DFT results

DFT (PBE) run on ZrO2 in P42/nmc, (100) surface, 10.8 Å film (remark: doubtful: it includes the strain energy of another functional's geometry) finished: surface energy = 0.93 J/m2; vs experiment: ZrO2 (tetragonal, P42/nmc): mean surface energy = 0.9 J/m² (nanostructure, surface enthalpy, nanocrystalline samples, area from XRD crystallite size, oxide melt solution calorimetry)